First-principles data

r2SCAN+rVV10 run on FeLa2NaO6 [R-3, No. 148], Zr at the La position, 1 out of 6 finished: total spin magnetic moment of the cell = 8 μB, maximum local spin moment = 2.412 μB
r2SCAN+rVV10 run on SnCa2O4 [Pbam, No. 55], As at the O position (4-fold site), 1 out of 16 finished: total spin magnetic moment of the cell = 1 μB, maximum local spin moment = 0.482 μB
r2SCAN meta-GGA run on alpha-V2O5 [Pmmn], Rh substituting for V, 1 in 8 finished: total spin magnetic moment of the cell = 2 μB, maximum local spin moment = 0.873 μB
B3PW91 run on Ga3InP2As2 [P3m1, No. 156], neutral As vacancy defect (next to 4 Ga), 32-atom host supercell (remark: doubtful) finished: total spin magnetic moment of the cell = 0.500 μB, maximum local spin moment = 0.056 μB
GGA-PBEsol run on kesterite SnZnCu2Se4 [I-4, No. 82], W at the Cu position (site 1 of 2), 1 out of 8 (remark: doubtful) finished: total spin magnetic moment of the cell = 0.110 μB, maximum local spin moment = 0.080 μB
r2SCAN+rVV10 run on Sr4NaB3N6 [Im-3m, No. 229], neutral Sr vacancy defect, 28-atom host supercell finished: total spin magnetic moment of the cell = 1.955 μB, maximum local spin moment = 0.149 μB
r2SCAN0 run on Hg3SSeTe [Imm2], P substituting for S, 1 in 5 (remark: doubtful) finished: total spin magnetic moment of the cell = 0.250 μB, maximum local spin moment = 0.047 μB
r2SCAN+rVV10 run on TlCdZrF7 [Cmcm], neutral Tl vacancy, 40-atom cell finished: total spin magnetic moment of the cell = 1 μB, maximum local spin moment = 0.404 μB
SCAN+rVV10 run on K2S2O5 [P2_1/m, No. 11], N at the O position (site 1 of 3), 1 out of 20 finished: total spin magnetic moment of the cell = 1 μB, maximum local spin moment = 0.188 μB
r2SCAN+rVV10 run on Ni2Ac4Mg2O11N [Pm, No. 6], distant dopant pair finished: total spin magnetic moment of the cell = 2 μB, maximum local spin moment = 0.628 μB
r2SCAN+rVV10 run on BiRh2Ba3O9 [P-3m1, No. 164], neutral O interstitial, 30-atom host supercell finished: total spin magnetic moment of the cell = 5.903 μB, maximum local spin moment = 0.810 μB
r2SCAN meta-GGA run on Ni2FeRhO6 [R3, No. 146], neutral Ni antisite on the Rh site, 40-atom host supercell finished: total spin magnetic moment of the cell = 29 μB, maximum local spin moment = 3.864 μB